First-principles data

Compound  Symmetry  Case  Theory  Remark  Result
amorphous HfSiO4  -  reaction Si-O + H2O → Si-OH + H-O of one molecule with one Si-O bond, at one 1.65 Å bond picked for a low transition state, with the attacked Si bonded to 4 O, and the leaving O to 1 Si and 2 Hf at angles of 102° and 127° to the bond  r2SCAN+rVV10  this method missed its lab check on reaction energies; a learned potential made the glass; other bonds change too; the search is unsure in glasses with a metal; the attacked bond doesn't fully break  energy of the product minus that of the free molecule plus the empty glass -0.78 eV
amorphous SiO2 with 4.1 Si-CH3 per nm²  -  surface Si atom (bonded to 4 O; 2.2 Å below the adsorbate-free surface's top heavy atom) beside reacted RuO4 (turned into CH3O4Ru (with CH3 from the slab, on Si)), coverage 0.69 per nm²  r2SCAN on r2SCAN+rVV10 geometries  one small patch, and a learned potential made the glass; other products may be lower  Bader atomic charge q(Si) in the electronic ground state 3.23 e; final-state Bader charge of Si, including the core-hole charge 3.49 e
InGaZnO4  P2/m  N-Li pair (N(O)–Li(Zn)), Ga and Zn ordered in rows, charge +1, spin 1/2, on the O site with 2 Ga and 2 Zn at a mean 2.03 Å, about C1 symmetry, nucleus: In with 6 O at 2.09 to 2.28 Å, 3.02 Å from the atom with the most spin  r2SCAN on HSE06 geometries  this charge is never the stable one; the isotropic part lacks core polarization  isotropic hyperfine coupling constant a_iso for ¹¹⁵In -40.0 MHz; b(¹¹⁵In) (A∥ = a + 2b) 0.75 MHz
gas-phase dissociative electron attachment e⁻ + SiMe3(OAc) → SiMe2(OAc)⁻ (rearranged) + CH3  -  -  ωB97M-V//ωB97X-D3(BJ)  not checked against measurements  thermodynamic threshold (T = 0 K) 2.67 eV
gaseous Al(OiPr)  -  name: isopropoxoaluminium  B2GP-PLYP-D3(BJ)//ωB97X-D3(BJ)  not checked against measurements  VIE 8.60 eV; IE_ad 8.45 eV
Mo  Im-3m  Cl trapped at a vacancy  PBEsol on rescaled r2SCAN geometries  not checked against measurements  log₁₀ cv for 50% Cl trapping at 100 °C (cv in vacancies per host atom) -83.5; log₁₀ cv for 50% Cl trapping at 400 °C (cv in vacancies per host atom) -46.6; log₁₀ cv for 50% Cl trapping at 800 °C (cv in vacancies per host atom) -29.5
isolated Mo adatom on one pseudomorphic Mo layer grown on Ta(110)  -  -  PBEsol  not checked against measurements; the added element's arrangement is assumed  lowest hopping diffusion barrier 0.690 eV; Ea for exchange with a surface atom 1.271 eV
reaction Ru(EtCp)2* → Ru(cyclo[C(CHCH3)CHCHCHCH])(EtCp)* + H* on Ru/Si-terminated CsCl-type RuSi(110)  -  -  RPBE//rev-vdW-DF2  this method puts whole depositions too far uphill  energy of reaction with all species adsorbed separately 1.62 eV
H loss from SiH2Cl2* to give SiHCl2* and H* on the Si-terminated (111) facet of C54-type TiSi2 already carrying 8.8 Si adatoms per nm²  -  1.36 nm² surface supercell  rev-vdW-DF2  not checked against measurements  energy of reaction with all species adsorbed separately -0.55 eV
amorphous In2O3 (a-In2O3)  -  O atom (bonded to 3 In; 3.26 Å from the defect) at an O vacancy holding two H (charge +2; as one H on metal and a hydroxyl; the missing O was bonded to 4 In; nearest metals In at 2.1 Å, In at 2.5 Å, In at 2.8 Å, In at 2.9 Å and In at 3.5 Å)  r²SCAN  such values missed their lab check; a learned potential made the glass  ¹⁷O NMR quadrupolar coupling parameter C_Q 4.13 MHz; electric field gradient asymmetry parameter 0.34
Pt2NiGe  Fmmm  r2SCAN structure, axes a < b < c  LAK + Boltzmann transport with a constant mean free path  the same calculation in r2SCAN missed its lab check; the mean Hall coefficient's sign depends on the scattering that is assumed  ordinary low-field Hall coefficient RH for B ∥ a at 295 K (negative for electrons) 13.7 ×10⁻¹⁰ m³/C; ordinary Hall effect (OHE) coefficient in a weak b-axis magnetic field at 295 K (negative for electrons) 9.59 ×10⁻¹⁰ m³/C; normal Hall coefficient at 295 K in a weak magnetic field parallel to c (negative for n-type conduction) 8.96 ×10⁻¹⁰ m³/C; low-field ordinary Hall constant at 295 K, averaged over field directions (positive if hole-like) 10.8 ×10⁻¹⁰ m³/C
near-surface diffusion of H away from the bulk in Ni/Si-terminated NiSi(111)  -  axes b < a < c, the most weakly bound atom of an adsorbed layer of 10.4 H atoms/nm² (8 per cell), with the others left on the surface, from its most stable site up to 2.15 Å deep to that on the surface, no tunneling  RPBE + harmonic transition-state theory on rescaled rev-vdW-DF2 geometries and vibrations  not checked against measurements  log10 k (k in s⁻¹) at 200 °C 12.3; log10 k (k in s⁻¹) at 300 °C 12.4; log10 k (k in s⁻¹) at 400 °C 12.6
dissociation of adsorbed Al(CH3CH(CH2)CH3)2 into adsorbed Al(CH3CH(CH2)CH3) and CH3CH(CH2)CH3 on Al/Ir-terminated IrAl(110)  -  -  optB88-vdW//rev-vdW-DF2  the same calculation in rev-vdW-DF2 missed its lab check  activation energy from the adsorbed reactant 0.52 eV
Si(100)-(2×1), with one I on each dimer atom  -  etch step (*Si)2(*SiI)SiI + HI(g) → (*Si)(*SiI)SiI2 + *SiH (HI breaking the Si-Si back bond), 1.18 nm² cell  transition-state theory on RPBE//r2SCAN+rVV10  r2SCAN+rVV10 missed its lab check on barriers; a lower path may exist; includes the strain of a crowded layer  log10(r/s⁻¹) for barrier crossing per vacant site from the gas at 1 Torr and 25 °C -58.5; log10(r/s⁻¹) for barrier crossing per vacant site from the gas at 1 Torr and 250 °C -32.4; log10(r/s⁻¹) for barrier crossing per vacant site from the gas at 1 Torr and 600 °C -18.3
Si0.5Ge0.5(100)-(2×1) with its dimer atoms each bearing one H  -  etch step (*Ge)2(*GeH)SiF + HF(g) + H2O(g) → (*Ge)2SiF2 + *GeH2 + H2O(g) (HF breaking the Si-Ge dimer bond, with H2O as the proton's relay), one Si at the site coordinated before the step to F at 1.61 Å and Ge at 2.38, 2.39 and 2.45 Å, 1.22 nm² simulation cell  r2SCAN+rVV10  one random arrangement of the alloy; the saddle covers only a later part of the step  Si-F separation at the saddle point (bond formed in the reaction) 1.67 Å; O-H separation at the saddle point (bond formed in the reaction) 1.01 Å; Ge-H separation at the saddle point (bond formed in the reaction) 2.14 Å; r(F-H) at the TS, bond broken 1.54 Å; r(O-H) at the TS, bond broken 1.04 Å; r(Si-Ge) at the TS, bond broken 3.35 Å
D022 Al3Ti  I4/mmm  D022 structure  r2SCAN+SOC  not checked against measurements  spin-summed Fermi surface area 21.4 Å⁻²; average Fermi velocity 5.70 ×10⁵ m/s; electronic density of states at the Fermi energy, N(EF) 0.394 states/(eV atom)
CH3NH* → CH2NH* + H* on the Si-terminated Mo5Si3(110) surface  -  -  RPBE//rev-vdW-DF2  -  activation energy from the adsorbed reactant 1.77 eV
gaseous CF2I⁺  -  singlet, cation of: difluoroiodomethyl radical  ωB97X-D3(BJ)  -  zero-point vibrational energy 0.301 eV
gas-phase reaction Co(MeCp)(CO)2 + NH3 → Co(NH2)(CO)2 + MeCpH  -  -  CCSD(T)//PBE0-D3(BJ)  not checked against measurements; a ground state's spin is unsure; a large T1 diagnostic  298 K reaction enthalpy 247.7 kJ mol⁻¹
organosilicate glass (SiCOH) with CH2 as a quarter of its bridges (modelled as Si32C16O48H32)  -  reaction Si-C + HCl → Si-Cl + H-C of one molecule with one Si-C bond, at one 1.84 Å bond picked as typical, with the attacked Si bonded to 3 O and 1 C, and the leaving C to 2 H and 2 Si at angles of 105°, 106° and 132° to the bond, with the molecule beside it, before it reacts  r2SCAN+rVV10  the glass is a bond-switching model  separation between the Si under attack and the departing C 1.84 Å; d(Si–Cl) between the attacked atom and the Cl from the molecule 4.73 Å; r(Cl_mol···H_transferred) 1.29 Å; internuclear distance r from the migrating H to the leaving-group C 3.90 Å
gadolinium- and silicon-doped Pca2_1 Hf0.5Zr0.5O2 with the two dopants on 6.25% and 3.12% of the cation sites respectively and 1.56% of the O sites vacant for charge compensation  -  fully relaxed at zero stress, one Zr15Hf14Gd2SiO63 special quasirandom structure, uniform switching path that exchanges the polar and spacer layers  r²SCAN  not checked against measurements; includes an atom's hop to another site  ΔEsw (switching barrier) 30.4 meV per formula unit; total energy change on polarization reversal with the dopant configuration frozen 21.8 meV per formula unit; switched charge density along c divided by two (Ps) 40.7 μC/cm²
GaEt3 adsorbed on hydroxylated anatase TiO2(001), with 4.7 terminal OH per nm²  -  intact molecule, surface coverage 0.78 nm^-2  r2SCAN+rVV10  the real surface's reconstruction is left out  slab deformation energy 0.17 eV; deformation energy of the adsorbate 0.18 eV; interaction term of the adsorption energy, with adsorbate and surface in their deformed geometries -1.38 eV; nonlocal correlation contribution to the adsorption energy (dispersion) -0.45 eV
an adatom of Pt on free-standing monolayer 1T-HfS2  -  -  HSE06  not checked against measurements  binding energy of the free neutral atom to the sheet (positive if bound) 3.86 eV
HfCl4 adsorbed on 4H-SiC(000-1) with monolayer H termination of the top C atoms  -  intact molecule, surface coverage 1.02 nm^-2  CCSD(T)-corrected RPA+rSE//r2SCAN+rVV10  not checked against measurements; the cluster correction is less sure than usual  binding energy to the surface (negative if bound) -0.36 eV